DFT results

HSE06-D3(BJ)//r2SCAN+rVV10 predicts that the reaction Zn(en)* + 2 F* → Zn vacancy + ZnF2(en)(g) (en = ethylenediamine) at a top Zn atom (originally bonded to 4 F and 1 O) on fluorinated wz-ZnO(10-10), 11.9 F nm⁻² (surface unit cell of 1.34 nm²) (remark: not checked against measurements; the surface is metastable, as it has a lower form) has a desorption energy of the etch product of 2.90 eV. RPBE//r2SCAN+rVV10 gives the reaction Al(C2H5)2* + F* → Al vacancy + AlF(C2H5)2(g) at a top Al atom (originally bonded to 5 F) on 5-coordinate surface site on α-AlF3(01-12) (surface unit cell of 1.92 nm²) (remark: not checked against measurements) a desorption energy of the etch product of 0.99 eV. RPBE//r2SCAN+rVV10 predicts that the reaction Ni(SCH3)* + Cl* → Ni vacancy + NiCl(SCH3)(g) at a top Ni atom (originally bonded to 5 Cl) on NiCl2(10-14) surface (surface unit cell of 1.44 nm²) (remark: not checked against measurements) has a desorption energy of the etch product of 1.39 eV. r2SCAN+rVV10 gives the reaction Hf(HCOO)3* + Cl* → Hf vacancy + HfCl(HCOO)3(g) at a top Hf atom (originally bonded to 4 O and 3 Cl) on Cl-terminated m-HfO2(-111) (9.2 Cl nm⁻²) (surface unit cell of 1.31 nm²) (remark: not checked against measurements; includes the strain of a crowded layer; may include a rearrangement of the surface) a desorption energy of the etch product of 3.31 eV. ωB97M-V//r2SCAN+rVV10 predicts that the reaction Al(CO)2* + 3 F* → Al vacancy + AlF3(CO)2(g) at a top Al atom (originally bonded to 3 F and 3 O) on fluorinated α-Al2O3(0001), θ(F) = 10.2 nm⁻² (rebuilt surface geometry, in-plane cell area 1.37 nm²) (remark: not checked against measurements; a state may be metastable; the starting site has a lower form; the surface has many rebuilt forms, and lower ones may exist) has a desorption energy of the etch product of 4.30 eV. rev-vdW-DF2//r2SCAN+rVV10 predicts that the reaction Zr(acac)2* + 2 F* → ZrF2(acac)2(g) at the added Zr atom (originally bonded to 6 F) on β-ZrF4(100) bearing one additional ZrF4 unit (surface unit cell of 1.54 nm²) (remark: not checked against measurements) has a desorption energy of the etch product of 2.27 eV. rev-vdW-DF2//r2SCAN+rVV10 predicts that the reaction Hf(hfac)3* + F* → Hf vacancy + HfF(hfac)3(g) at a top Hf atom (originally bonded to already come out onto the surface, 6.3 Å from its site, and has 6 F) on fluorinated monoclinic HfO2(-111), with 18.3 F per nm² (in a rebuilt form of the surface, 1.31 nm² cell) (remark: not checked against measurements; crowded by its periodic images; the surface has many rebuilt forms, and lower ones may exist; the surface is metastable, as it has a lower form) has a desorption energy of the etch product of 2.28 eV. rev-vdW-DF2//r2SCAN+rVV10 gives the reaction HfI* + 3 F* → HfF3I(g) at the added Hf atom (originally bonded to 6 F) on HfF4(100) with one added HfF4 unit (1.52 nm² cell) (remark: not checked against measurements) a desorption energy of the etch product of 1.38 eV.